{"compound": "vacuum-separated ZrO2 (001) slab containing 6 cation layers and constructed from the monoclinic structure (space group P21/c)", "system": "2 La_Zr and 1 V_O in a bare 2×1 cell of 54 Å², dopants in the first subsurface cation layer", "method": "one-shot HSE06 on r2SCAN+rVV10 orbitals and geometries", "remark": "not checked against measurements; includes a lasting rearrangement of the host; the k-mesh can miss a band edge", "ionisation energy (face near the dopants) [eV]": 8.36, "ionisation energy (far face) [eV]": 8.87, "electron affinity (face near the dopants) [eV]": 3.01, "electron affinity (far face) [eV]": 3.52, "calculated band gap (counting any surface states) [eV]": 5.35}
{"compound": "a parallel bilayer of WSi2N4 sliding from AbBcBbA BcCaCcB to AbBcBbA CaAbAaC stacking", "system": "under a vertical pressure of 4 GPa, sites lettered from the bottom, anions in capitals", "method": "r2SCAN+rVV10", "remark": "not checked against measurements", "energy of a shear domain wall (Frenkel-Kontorova model) [eV/nm]": 2.420, "energy of a tensile domain wall (Frenkel-Kontorova model) [eV/nm]": 4.034, "width of a tensile domain wall (Frenkel-Kontorova model) [nm]": 8.52}
{"compound": "β-Si3N4(10-10) with 4.5 NH2/nm² and 4.5 NH/nm²", "system": "band of the antisymmetric N-H stretch of hydrogen-bonded NH2 bonded to Si (one mode per cell) at the reacting site after the step N-H* + SiMe3(NMe2) → N-SiMe3* + HNMe2, simulation cell of 1.3 nm²", "method": "PBEsol", "remark": "not checked against measurements; the product may have lower forms; rough, from few k-points", "infrared intensity (per cell, summed over both in-plane directions) [km/mol]": 120}
{"compound": "(101) surface of α-cristobalite SiO2 with a single-silanol density of 4.9 nm⁻²", "system": "N atom (in NH; bonded to H, and to O of the surface; accepting an H bond from O) of reacted atomic N (turned into NH (with H from the slab, on O)), adsorbed at an areal density of 0.61/nm²", "method": "r2SCAN on r2SCAN+rVV10 geometries", "remark": "other products may be lower; less sure, as electrons probably drifted into a level that the hole pulls down", "Bader charge of N (with the core hole, counting its charge) [e]": -0.42, "local spin moment of N (with the core hole) [μB]": 0.26, "adsorbate's gain of Bader electrons with the core hole (which overstates the charge transfer)": 0.88}
{"compound": "Ag (silver)", "space_group": "Fm-3m, no. 225", "system": "vacancy-mediated Ir diffusion, occupying the Ag lattice site, associated with a missing Ag atom", "method": "r2SCAN", "Bader charge of Ir (in the lowest state) [e]": -0.46, "magnetic moment of Ir (in the lowest state) [μB]": 0, "relaxation volume (in the lowest state) [Å³]": -10.1, "shortest Ir-Ag distance (in the lowest state) [Å]": 2.86}
{"compound": "Ta on Hf's site beside a vacancy of S in free-standing monolayer 1T-HfS2", "method": "HSE06", "remark": "depends on the cell's size; a lower bound, as the guest's own compounds aren't counted; not checked against measurements", "formation energy when neutral (Hf-rich, with Ta from bcc Ta) [eV]": 3.23, "formation energy when neutral (S-rich, with Ta from bcc Ta) [eV]": 0.57}
{"compound": "Mo3Al", "space_group": "Pm-3n, no. 223", "system": "P diffusing interstitially, at 1 bar P2, assuming a dilute solution and no compound formation", "method": "r2SCAN + harmonic transition-state theory", "remark": "not checked against measurements", "log10 of the permeability in atoms/(m s) (100 °C)": -31.5, "log10 of the permeability in atoms/(m s) (400 °C)": -9.6, "log10 of the permeability in atoms/(m s) (800 °C)": 0.6}
{"compound": "RuSi (ruthenium monosilicide)", "space_group": "Pm-3m, no. 221", "system": "vacancy-mediated Rh diffusion, Si-site species + V_Si pair, chemical-potential range cut off by elemental precipitation or spontaneous vacancies, stability against other compounds not imposed", "method": "RPBE on r2SCAN geometries", "remark": "the same calculation in r2SCAN missed its lab check; an upper bound; diffusion in real samples may be far faster", "activation energy of diffusion with equilibrium vacancies (Ru-rich) [eV]": 1.90, "activation energy of diffusion with equilibrium vacancies (Si-rich) [eV]": 2.37}
{"compound": "bare Co(0001)", "system": "ordered monolayer of the alkyne C8H6 (R-C≡CH → RCC* + ½ H2, R = phenyl)", "method": "BEEF-vdW on rev-vdW-DF2 geometries", "remark": "this kind of calculation missed its lab check", "packing density with the lowest energy per molecule (out of 3.17, 3.81 and 4.76) [molecules/nm²]": 3.81}
{"compound": "initially bare ZrN(100), after replacing 2.4 N per nm² by O", "system": "removal of one surface atom as NO(g), 0.84 nm² cell", "method": "r2SCAN+rVV10", "remark": "not checked against measurements; an upper bound", "removal energy (at the easiest site found, with any ligands taken from the surface) [eV]": 10.46}
{"compound": "pre-reaction complex of the gas-phase oxidative addition Rh(acac)(CO) + HF → RhH(acac)F(CO)", "system": "singlet; acac: acetylacetonate", "method": "ωB97X-D3(BJ)", "entropy at 298 K and 1 bar relative to the separated reactants [J/(mol K)]": -137.2, "total Hirshfeld charge on the first reactant's atoms [e]": -0.06}
{"compound": "bare AlN(10-10) surface", "system": "band of the antisymmetric N-C stretch of CH3 bonded to N (mixed with the rock of CH3 bonded to N; the 3rd highest in wavenumber of 3 such; 2 modes per cell) at the reacting site after the step Hf(NMe2)4 → Hf(NMe2)3* + NMe2*, simulation cell of 0.9 nm²", "method": "PBEsol", "remark": "the product may have lower forms", "mean length of the stretching bonds [Å]": 1.468}